Calculated properties

At the r2SCAN+rVV10 level, monoclinic TlBeCrTe3 (space group No. 11) shows an average spin moment per Cr atom including induced moments of 3 Bohr magnetons. At the r2SCAN meta-GGA level, Ca2Y2Pt3 (space group R-3m) shows a NN Y–Pt separation of 2.93 Å and a NN Ca–Pt separation of 3.05 Å. According to r2SCAN meta-GGA, hexagonal NbReSi (space group No. 189) has a B0 of 262 GPa. According to r2SCAN meta-GGA, tetragonal HfTa2Nb3 (space group No. 123) has a density of electronic states at εF of 1.60 per eV per atom. According to r2SCAN meta-GGA, La3Cu3Au2 (space group Cmcm) has an enthalpy of formation of -0.5 eV atom⁻¹. According to r2SCAN meta-GGA, trigonal ZnScNpO6 (space group No. 163) has a calculated min. direct gap (incl. SOC) of 0.85 eV. At the r2SCAN+U+rVV10 level, monoclinic ZnMn2Cl6 (space group No. 15) shows an average electron effective mass of 4.30 m0. At the r2SCAN meta-GGA level, tetragonal V2Ru3 (space group No. 139) shows a real part of the dielectric function at 633 nm of 11 and an ε2 at 633 nm of 53. According to r2SCAN meta-GGA, monoclinic SrMg3Ag (space group No. 11) has an ωp of 4.44 eV, a root mean square (RMS) electron velocity on the Fermi surface of 6.14 ×10⁵ m/s, a ρ·λ of 16.9 ×10⁻¹⁶ Ω m², a lowest free-carrier plasma energy of 4.14 eV, a largest principal plasma frequency of 4.96 eV and a product of resistivity and electron mean free path along the most favourable axis of 14.2 ×10⁻¹⁶ Ω m². At the r2SCAN meta-GGA level, Y3Ni2In3 (space group P-62m) (remark: metallic, and in good metals electrons carry most of the heat) shows a ratio of bulk modulus to shear modulus of 2.38, a P-wave velocity VP of 4.21 km/s, a transverse elastic wave velocity vt of 2.19 km/s, an average speed of sound of 2.45 km/s, a Debye characteristic temperature of 260 K and a glass limit of κ_lat of 0.61 W/m-K. According to HSE06 hybrid DFT, monoclinic BiCuSnTe3 (space group No. 11) has a calculated Eg of 0.0 eV. At the r2SCAN+rVV10 level, LiTlCeSe3 (space group P21/m) shows an average Li Bader charge of 0.87 e, an average Tl Bader charge of 0.60 e, an average Ce Bader charge of 1.83 e and an average Se Bader charge of -1.10 e.